DFT results

- ilmenite-type MnNiO$_3$: PW91 (remark: not the ground state) average electron effective mass 2.26 m0
- SnGePCl, freestanding sheet, biaxially strained in plane by +2.25%: LAK average electron effective mass 0.25 m0
- Al$_3$As$_2$Sb (space group No. 119), +0.75% [001] uniaxial strain: PBE+D3(BJ) (remark: doubtful) average electron effective mass 0.13 m0
- InScO$_3$ (space group No. 194): rev-vdW-DF2 average electron effective mass 0.30 m0